Simulation summary

r2SCAN predicts that BaSrTiNbO6 (Pmmm) has an average distance between Ba and its 12 nearest neighbours of 2.852 Å.